Computed values

double perovskite strontium magnesium tungstate (I4/m), (001) plane strained biaxially by +1%
functional: PET-OMat-S (machine-learned potential)
volume: 13 Å³ per atom